r2SCAN meta-GGA predicts that FeNiRuAl (space group F-43m, cubic) has a mean atoms-in-molecules (AIM) charge on Fe of 0.51 e, a mean atoms-in-molecules (AIM) charge on Ni of -0.69 e, a mean atoms-in-molecules (AIM) charge on Ru of -1.72 e and a mean atoms-in-molecules (AIM) charge on Al of 1.90 e. r2SCAN+rVV10 gives Tl$_{2}$DyBiSe$_{4}$ (space group P2/m, monoclinic) a mean atoms-in-molecules (AIM) charge on Tl of 0.56 e, a mean atoms-in-molecules (AIM) charge on Dy of 1.88 e, a mean atoms-in-molecules (AIM) charge on Bi of 1.17 e and a mean atoms-in-molecules (AIM) charge on Se of -1.04 e. r2SCAN meta-GGA predicts that VSb$_{2}$ (vanadium diantimonide) (space group C2/m, monoclinic) has a mean atoms-in-molecules (AIM) charge on V of 0.89 e and a mean atoms-in-molecules (AIM) charge on Sb of -0.44 e. r2SCAN+rVV10 predicts that RbSrAs (space group P4/nmm, tetragonal) has a mean atoms-in-molecules (AIM) charge on Rb of 0.73 e, a mean atoms-in-molecules (AIM) charge on Sr of 1.34 e and a mean atoms-in-molecules (AIM) charge on As of -2.07 e. r2SCAN meta-GGA predicts that HfFe$_{4}$Ga (space group F-43m, cubic) has a mean atoms-in-molecules (AIM) charge on Hf of 1.46 e, a mean atoms-in-molecules (AIM) charge on Fe of -0.35 e and a mean atoms-in-molecules (AIM) charge on Ga of -0.06 e. r2SCAN meta-GGA predicts that Zr5NiSb9 (space group P4/n) has a mean atoms-in-molecules (AIM) charge on Zr of 1.47 e, a mean atoms-in-molecules (AIM) charge on Ni of -0.44 e and a mean atoms-in-molecules (AIM) charge on Sb of -0.77 e. r2SCAN+rVV10 gives MgGa2TeSe6 (space group C2/c) a mean atoms-in-molecules (AIM) charge on Mg of 1.67 e, a mean atoms-in-molecules (AIM) charge on Ga of 1.09 e, a mean atoms-in-molecules (AIM) charge on Te of 0.93 e and a mean atoms-in-molecules (AIM) charge on Se of -0.80 e. r2SCAN meta-GGA predicts that HoAgSe2 (space group P212121) has a mean atoms-in-molecules (AIM) charge on Ag of 0.33 e, a mean atoms-in-molecules (AIM) charge on Ho of 1.90 e and a mean atoms-in-molecules (AIM) charge on Se of -1.12 e. r2SCAN+rVV10 predicts that BPS$_{4}$ (boron thiophosphate) (space group P222, orthorhombic) has a mean atoms-in-molecules (AIM) charge on B of 1.64 e, a mean atoms-in-molecules (AIM) charge on P of 1.58 e and a mean atoms-in-molecules (AIM) charge on S of -0.80 e. r2SCAN+rVV10 predicts that C$_{6}$H$_{6}$N$_{2}$O$_{4}$ (space group Pc, monoclinic) has a mean atoms-in-molecules (AIM) charge on C of 0.99 e, a mean atoms-in-molecules (AIM) charge on H of 0.29 e, a mean atoms-in-molecules (AIM) charge on O of -1.25 e and a mean atoms-in-molecules (AIM) charge on N of -1.33 e. r2SCAN meta-GGA predicts that RbLuZnO$_{3}$ (space group Cmcm, orthorhombic) has a mean atoms-in-molecules (AIM) charge on Rb of 0.85 e, a mean atoms-in-molecules (AIM) charge on Lu of 2.16 e, a mean atoms-in-molecules (AIM) charge on Zn of 1.14 e and a mean atoms-in-molecules (AIM) charge on O of -1.39 e. r2SCAN meta-GGA gives Ag2GaAlO4 (space group I-4) a mean atoms-in-molecules (AIM) charge on Ag of 0.61 e, a mean atoms-in-molecules (AIM) charge on Ga of 1.94 e, a mean atoms-in-molecules (AIM) charge on Al of 2.56 e and a mean atoms-in-molecules (AIM) charge on O of -1.43 e. r2SCAN+U predicts that CaBi$_{2}$NiO$_{6}$ (space group P2$_{1}$/c, monoclinic) has a mean atoms-in-molecules (AIM) charge on Ca of 1.58 e, a mean atoms-in-molecules (AIM) charge on Bi of 1.90 e, a mean atoms-in-molecules (AIM) charge on Ni of 1.56 e and a mean atoms-in-molecules (AIM) charge on O of -1.15 e. r2SCAN meta-GGA predicts that Ba2CuAl (space group Amm2) has a mean atoms-in-molecules (AIM) charge on Ba of 1.02 e, a mean atoms-in-molecules (AIM) charge on Cu of -1.71 e and a mean atoms-in-molecules (AIM) charge on Al of -0.32 e. r2SCAN+rVV10 gives Ca$_{5}$O$_{4}$(OH)$_{2}$ (space group P-3m1, trigonal) a mean atoms-in-molecules (AIM) charge on Ca of 1.54 e, a mean atoms-in-molecules (AIM) charge on O of -1.47 e and a mean atoms-in-molecules (AIM) charge on H of 0.55 e. r2SCAN meta-GGA predicts that Hf$_{2}$ZrNiRh$_{2}$Al$_{3}$ (space group Amm2, orthorhombic) has a mean atoms-in-molecules (AIM) charge on Hf of 1.60 e, a mean atoms-in-molecules (AIM) charge on Zr of 1.57 e, a mean atoms-in-molecules (AIM) charge on Ni of -3.05 e, a mean atoms-in-molecules (AIM) charge on Rh of -2.59 e and a mean atoms-in-molecules (AIM) charge on Al of 1.15 e. r2SCAN meta-GGA predicts that Y$_{2}$OSeF$_{2}$ (space group P6$_{3}$/m, hexagonal) has a mean atoms-in-molecules (AIM) charge on Y of 2.22 e, a mean atoms-in-molecules (AIM) charge on O of -1.42 e, a mean atoms-in-molecules (AIM) charge on Se of -1.36 e and a mean atoms-in-molecules (AIM) charge on F of -0.83 e. r2SCAN+rVV10 gives C$_{17}$H$_{16}$Cl$_{2}$FePdS$_{2}$ (space group P-1, triclinic) a mean atoms-in-molecules (AIM) charge on Fe of 0.84 e, a mean atoms-in-molecules (AIM) charge on Pd of 0.53 e, a mean atoms-in-molecules (AIM) charge on C of -0.13 e, a mean atoms-in-molecules (AIM) charge on H of 0.09 e, a mean atoms-in-molecules (AIM) charge on S of 0.20 e and a mean atoms-in-molecules (AIM) charge on Cl of -0.56 e. r2SCAN meta-GGA predicts that V$_{13}$Al$_{3}$ (space group Amm2, orthorhombic) has a mean atoms-in-molecules (AIM) charge on V of 0.07 e and a mean atoms-in-molecules (AIM) charge on Al of -0.29 e. r2SCAN meta-GGA gives MgIrAl$_{5}$ (space group P4/mmm, tetragonal) a mean atoms-in-molecules (AIM) charge on Mg of 1.60 e, a mean atoms-in-molecules (AIM) charge on Ir of -5.15 e and a mean atoms-in-molecules (AIM) charge on Al of 0.71 e. r2SCAN meta-GGA gives Y$_{2}$ScS$_{3}$ (space group P-3m1, trigonal) a mean atoms-in-molecules (AIM) charge on Y of 1.73 e, a mean atoms-in-molecules (AIM) charge on Sc of 1.62 e and a mean atoms-in-molecules (AIM) charge on S of -1.69 e. r2SCAN+rVV10 predicts that K$_{2}$Hf$_{2}$S$_{5}$ (space group C2/c, monoclinic) has a mean atoms-in-molecules (AIM) charge on K of 0.83 e, a mean atoms-in-molecules (AIM) charge on Hf of 2.19 e and a mean atoms-in-molecules (AIM) charge on S of -1.21 e. r2SCAN+U gives V3O4F2 (space group P-1) a mean atoms-in-molecules (AIM) charge on V of 2.08 e, a mean atoms-in-molecules (AIM) charge on O of -1.18 e and a mean atoms-in-molecules (AIM) charge on F of -0.77 e. r2SCAN+U predicts that Cs$_{4}$KPu$_{3}$O$_{12}$ (space group I4/m, tetragonal) has a mean atoms-in-molecules (AIM) charge on Cs of 0.86 e, a mean atoms-in-molecules (AIM) charge on K of 0.87 e, a mean atoms-in-molecules (AIM) charge on Pu of 2.71 e and a mean atoms-in-molecules (AIM) charge on O of -1.04 e.